First-principles data

compound	method	remark	log10 per-collision reaction probability (HPL, 100 °C)	log10 per-collision reaction probability (HPL, 200 °C)	log10 per-collision reaction probability (HPL, 300 °C)	log10 per-collision reaction probability (HPL, 400 °C)
vapor-phase oxidative addition (OA) step Ru(CH2CHCH2)2 + NH3 → RuH(CH2CHCH2)2(NH2)	transition-state theory with Eckart tunneling on ωB97M-V//ωB97X-D3(BJ)	this method missed its lab check on rates; may be far slower at low pressure	-8.1	-7.5	-7.0	-6.6
gas-phase ligand-exchange reaction SiHF3 + SiH4 → SiH2F2 + SiH3F	transition-state theory with Eckart tunneling on ωB97M-V//ωB97X-D3(BJ)	not checked against measurements	-28.1	-22.9	-19.5	-17.1
abstraction reaction GaF3 + GeH3 → GaF2 + GeH3F in the gas phase	transition-state theory with Eckart tunneling on ωB97M-V//ωB97X-D3(BJ)	overstated, as the saddle lies below the reactants	-2.2	-2.6	-2.8	-2.9
reaction of BBr3 with SiH2Cl2 to form BBr2SiHCl2 and HBr in the gas phase	transition-state theory with Eckart tunneling on ωB97M-V//ωB97X-D3(BJ)	not checked against measurements	-26.8	-22.3	-19.3	-17.2
gas-phase MoO2I2 + (CH3)2NNH2 ⟶ MoO2(CH3N(CH3)NH)I + HI	transition-state theory with Eckart tunneling on ωB97M-V//ωB97X-D3(BJ)	this method missed its lab check on rates	-7.4	-7.3	-7.2	-7.1
gas-phase reaction SiCl(CH3)3 + CH3SH → Si(CH3)3(SCH3) + HCl	transition-state theory with Eckart tunneling on ωB97M-V//ωB97X-D3(BJ)	this method missed its lab check on rates	-25.0	-20.8	-18.1	-16.2
gas-phase reaction Sc(N(CH3)2)3 + N2H4 → Sc(N(CH3)2)2(NH2NH) + HN(CH3)2	transition-state theory with Eckart tunneling on ωB97M-V//ωB97X-D3(BJ)	this method missed its lab check on rates; in ωB97M-V at 300 °C it's limited by collisions, so only an upper bound; overstated, as the saddle lies below the reactants	0.0	0.0	0.0	-0.2